Compound & Space group & System & Theory & Remark & Result \\
\hline
germanium-doped wurtzite Al$_{0.67}$Sc$_{0.33}$N (6.25% of the cation sites) with 2.08% compensating cation vacancies & - & zero stress, one Al$_{28}$Sc$_{16}$Ge$_{3}$N$_{48}$ special quasirandom structure (SQS), single-domain & DFT (LDA) & not checked against measurements & piezoelectric coefficient e$_{33}$ 2.81 C/m²; piezoelectric coefficient e$_{31}$ -0.63 C/m²; piezoelectric coefficient e$_{15}$ -0.27 C/m²; effective piezoelectric stress coefficient e$_{31}$,f of a clamped film -2.58 C/m² \\
amorphous SiO2 of low density & - & one N2 molecule, at one cell's bottleneck, in a ring of 9 Si and 9 O atoms, centred 2.59 Å from the nearest atom of the undisturbed glass, closest contact N to O 2.79 Å & r²SCAN+rVV10 & the glass is a bond-switching model; one of the path's saddles is unconfirmed, so the barrier may be too low & hopping distance for the barrier crossing 4.2 angstrom; maximum host-atom displacement between the endpoints of the migration step 0.0 angstrom; E$_{m}$ of that single hop from its higher-energy site (coarser settings) 0.20 eV; single-hop migration barrier from the deeper site (coarser settings) 0.22 eV \\
freestanding ($\bar{1}$01)-oriented monoclinic Hf$_{0.5}$Zr$_{0.5}$O$_{2}$ (P21/c) thin film with a thickness of 8 cation layers & - & Hf and Zr on alternate atomic planes, top and bottom surfaces each with 3 O exchanged for 3 NH per 35 Å² cell & HSE06 on r²SCAN+rVV10 geometries & not checked against measurements; sensitive to the arrangement of H; the k-mesh can miss a band edge & E$_{ea}$ relative to the bulk conduction-band edge (mean of both sides) 0.75 eV \\
initially bare (10$\bar{1}$0)-oriented AlN after a surface uptake of 6.5 × 10¹⁴ HF/cm² & - & reaction HF(g) → HF(surface, split or whole), simulation cell with a 0.93 nm² cross-section parallel to the surface & RPBE//r²SCAN+rVV10 & not checked against measurements & cumulative average reaction energy up to this coverage, starting from zero -3.09 eV; mean energy change of the reaction on going from 4.3 nm⁻² to this coverage -2.81 eV \\
electron-induced heterolytic cleavage CrO$_{2}$Cl → CrO$_{2}$⁺ + Cl⁻ in the gas phase & - & - & PBE0-D3(BJ)//ωB97X-D3(BJ) & not checked against measurements; the double hybrid and the other functionals disagree & thermodynamic threshold energy at 0 K 9.90 eV \\
Pca2₁ Hf$_{0.5}$Zr$_{0.5}$O$_{2}$ with 12.5% Ce on the cation sites & - & (111)-oriented film at -2% biaxial strain, single Hf$_{14}$Zr$_{14}$Ce$_{4}$O$_{64}$ special quasirandom structure & r²SCAN+rVV10 & - & mean q$_{B}$(Ce) 2.41 e; mean q$_{B}$(Hf) 2.73 e; mean q$_{B}$(Zr) 2.69 e; mean q$_{B}$(O) -1.33 e \\
monoclinic Hf$_{0.5}$Zr$_{0.5}$O$_{2}$, space group P21/c, doped with cobalt (3.12% of cation sites) and containing 1.56% compensating oxygen vacancies & - & fully relaxed, single Zr$_{16}$Hf$_{15}$CoO$_{63}$ SQS & DFT-PBEsol & - & direction-averaged clamped-strain static permittivity 19.2; lowest principal clamped static permittivity ε^S 16.0; intermediate principal static dielectric constant (strain-clamped) 20.1; maximum principal value of the clamped static dielectric tensor (constant strain) 21.6 \\
a single W adatom on Cu(100) with Mn in a quarter of its top layer & - & - & DFT-PBEsol & the adatom is metastable, as it's lower once it enters or rearranges the surface; functionals disagree on its spin; the added element's arrangement is assumed & energy change on exchange with a surface atom -0.604 eV \\
polar orthorhombic (Pca21) ZrO2 with Cd on 3.12% of the cation sites and compensating vacancies on 1.56% of the O sites & - & stress-free, one quasi-random Zr31CdO63 cell & DFT (LDA) & - & direction-averaged clamped-strain static permittivity 24.5; clamped static relative permittivity along a (long axis) 21.2; ε$_{b}$ at fixed strain (static) 26.1; static dielectric constant parallel to the polarization axis c at constant strain 26.2 \\
zinc-blende GaSb & F-43m & Al on Ga's site, neutral & DFT-PBEsol & the host's gap nearly or wholly closes in this functional & stretching force constant between aluminum and each of its 4 nearest antimony atoms 5.3 eV/Å² \\
clean Si(001)-2×1 & - & reaction SiH3CH3(g) → SiH2CH3* + H* (dissociative adsorption) at neighbouring atoms of two dimers in one row (bare Ge and bare Ge), 2.36 nm² cell & transition-state theory on rev-vdW-DF2//r²SCAN+rVV10 & r2SCAN+rVV10 missed its lab check on barriers; a state with two lone dangling bonds may have a lower, spin-polarized form & log10 k$_{ads}$→TS (k in s⁻¹) at 800 °C 9.3; log10 k$_{ads}$→TS (k in s⁻¹) at 1000 °C 9.7 \\
Y2RhSi3 & P63/mmc & r2SCAN structure & r²SCAN+SOC + Boltzmann transport with a constant mean free path & not checked against measurements & transverse orbital magnetoresistance ratio averaged over three axes for field times mean free path of 100 T nm 4.8 %; transverse orbital magnetoresistance ratio averaged over three axes for field times mean free path of 1000 T nm 110 %; orbital Δρ$_{∥}$/ρ$_{0}$ averaged over three axes at Bℓ = 100 T·nm 2.0 %; orbital Δρ$_{∥}$/ρ$_{0}$ averaged over three axes at Bℓ = 1000 T·nm 23 % \\
reaction I2* → 2 I* on Al-terminated γ-TiAl(110) & - & - & RPBE//rev-vdW-DF2 & the saddle is mainly another motion than the bond's breaking & forward barrier E$_{a}$,fwd, referenced to the adsorbed reactant 0.17 eV; TS energy vs. gas-phase reactant -0.73 eV \\
reaction Al(CH3)3(g) + RuO4(g) → RuAl(s) + 3/2 C2H6(g) + 2 O2(g) & - & - & r²SCAN+rVV10//rev-vdW-DF2 & this method missed its lab check, putting depositions too far uphill & reaction energy without zero-point or thermal corrections 0.38 eV; ΔG at 200 °C with each gas at 1 bar -0.23 eV; ΔG at 300 °C with each gas at 1 bar -0.37 eV; ΔG at 400 °C with each gas at 1 bar -0.51 eV \\
8-layer MoSe$_{2}$ slab with the stacking sequence AbA BcB CaC AbA BcB CaC AbA BcB & - & stacking order: bottom → top, anions: uppercase & r²SCAN+rVV10 & - & interplanar spacing across the van der Waals gap between layers 1 and 2 from the bottom 3.252 angstrom; interplanar spacing across the van der Waals gap between layers 2 and 3 from the bottom 3.245 angstrom; interplanar spacing across the van der Waals gap between layers 3 and 4 from the bottom 3.244 angstrom; interplanar spacing across the van der Waals gap between layers 4 and 5 from the bottom 3.243 angstrom; interplanar spacing across the van der Waals gap between layers 5 and 6 from the bottom 3.243 angstrom; interplanar spacing across the van der Waals gap between layers 6 and 7 from the bottom 3.245 angstrom \\
three-step thermal ALD of NiAl with Ni(CO)$_{4}$, Al(CH$_{3}$)$_{3}$ and H$_{2}$ pulses, in that order, on NiAl(110) with mixed Al–Ni termination & - & doses: 10 Pa for 2 s then 100 Pa for 10 s then 100 Pa for 10 s, with 5 s purges & a mean-field microkinetic model on optB88-vdW//rev-vdW-DF2 (worse than guessing on published processes) & this model missed its lab check; growth from the precursor alone may be false; the model has no sink for the precursor's carbon, so any that stays limits growth; unlimited, CVD-like growth from an endless supply of gas, off the film's composition; the precursor alone deposits more if its residues can form a compound & net Al GPC at 300 °C 2.5 atoms/nm²; net Ni GPC at 300 °C 2400 atoms/nm²; net Al GPC at 400 °C 36 atoms/nm²; net Ni GPC at 400 °C 960 atoms/nm² \\